Simulation summary

| Crystal | Space group | Functional | Result |
|---|---|---|---|
| MgSe | R3m | r²SCAN+rVV10 | mean Bader charge (Mg) 1.65 e; mean Bader charge (Se) -1.65 e |
| InMgLi2 | Fm-3m | DFT (r2SCAN) | plasma frequency 6.78 eV; rms Fermi velocity 10.7 ×10⁵ m/s; resistivity times mean free path 11.6 ×10⁻¹⁶ Ω m² |
| IrPt2S6 | C2/m | r²SCAN+rVV10 | states at the Fermi level per eV per atom of its element (Pt 5d) 0.14; states at the Fermi level per eV per atom of its element (Ir 5d) 1.00; states at the Fermi level per eV per atom of its element (S 3p) 0.44 |
| Ga2BaCl8 | P2/c | r²SCAN+rVV10 | hole mass (along b) 4.2 m_e; hole mass (at 7° from the normal to the ab plane) 6.0 m_e; hole mass (at 7° from a) 20 m_e |
| ordered Hf0.5Zr0.5C | R-3m | DFT (r2SCAN) | mean Bader basin volume (Hf) 11.2 Å³; mean Bader basin volume (Zr) 11.4 Å³; mean Bader basin volume (C) 14.3 Å³ |
| Rh3Ru2 | C2/m | DFT (r2SCAN) | field gradient Vzz (Ru) -1.31 ×10²¹ V/m²; field gradient's asymmetry (Ru) 0.33; quadrupole coupling size (Ru) 14.6 MHz; highest NQR line (Ru) 4.30 MHz |
| Sr2Na3SbO6 | C2/m | DFT (r2SCAN) | distance to the next valence band 0.09 eV |
| MgBi4O8 | P1 | DFT (r2SCAN) | elastic constant (C11) 119 GPa; elastic constant (C12) 60.5 GPa; elastic constant (C13) 29.7 GPa; elastic constant (C22) 138 GPa; elastic constant (C23) 66.2 GPa; elastic constant (C33) 122 GPa |